Computed values

Crystal; Symmetry; Case; Theory; Remark; Result; expt.
tantalum arsenide; Cmcm; -; PBEsol; -; enthalpy of formation -0.5 eV/atom; -
(0001) manganese surface; R-3m; 9.9 Å film; HSE06; -; vacuum work function 5.2 eV; Mn (I-43m): work function 3.95 eV (mean of literature values)
(0 1 0) InGa2P2Sb surface; Imm2; 10.3 Å film; optB88-vdW; doubtful: it includes the strain energy of another functional's geometry; surface energy per unit area 0.7 J/m²; -
ordered Mg0.5Zn0.5Ag; P4/mmm; -; PET-OMat-S (machine-learned potential); -; bulk modulus B_0 71 GPa; -
zirconium cobalt silicide (Zr2CoSi2); C2/m; (0 1 0) slab, 7.7 Å film; r²SCAN+rVV10; -; surface energy per unit area 2.8 J/m²; -
barium nickel oxide (Ba3NiO4); R-3c; silicon on the oxygen site (next to 1 Ni), 12.5% Si; PBEsol+SOC; doubtful: the moment doesn't fit the electron count, so bands are partly filled on this k-mesh; "total spin magnetic moment of the cell 3.547 Bohr magnetons; maximum local spin moment 1.277 Bohr magnetons; highest atom-resolved orbital moment m_L in absolute value 0.102 Bohr magnetons"; -
silver tin selenide (Ag2SnSe3); Cmc21; (0 1 0) slab, 7.3 Å film; LDA; -; electron affinity 5.0 eV; -
InTaO4; C2; -; r2SCAN; -; average electron effective mass 1.39 m_0; -
niobium vanadium selenide (Nb2VSe4); C2/m; (0 1 0) slab, 6.9 Å film; r2SCAN; not the ground state; "density of states within about 0.2 eV of the Fermi energy 0.246 states/eV per atom; electron spin polarization in an energy window around E_F 89.61 %; maximum local spin moment 2.536 Bohr magnetons"; -
SrPd4Si4; I4/m; (101) surface, 8.0 Å film; PET-OMat-S (machine-learned potential); -; surface energy per unit area 1.1 J/m²; -
6H-barium titanate; -; hafnium on the titanium site (site 1 of 2), 1 in 6; HSE06; -; "computed max. energy gap near E_F 3.456 eV; computed energy gap between occupied and unoccupied states 3.456 eV"; BaTiO3 (P4mm): band gap 3.3 eV (n-type)
Ca-Bi compound Ca2Bi3; C2/m; (0 1 0) slab, 9.0 Å film; LDA; -; vacuum work function 2.5 eV; -
Ca-Mg-Ag-Ga compound CaMgAgGa; F-43m; (1 1 0) slab, 9.8 Å film; PBEsol; -; computed VBM–CBM gap 0.0 eV; -
Pb3Sn2S3Se2; Cm; iodine on the selenium site (next to 6 Pb), 1 in 6; LAK; doubtful: it includes the strain energy of another functional's geometry; substitution energy E_sub 0.3 eV; -
zinc indium sulfide (Zn2In2S5); R3m; atomically thin sheet, 2 layers; HSE06+D3(BJ); doubtful; vacuum work function 3.3 eV; -
Ti-Mo compound Ti4Mo; P21/m; (0 1 0) slab, 6.5 Å film; HSE06; -; density of states within about 0.2 eV of the Fermi energy 1.116 states/eV per atom; -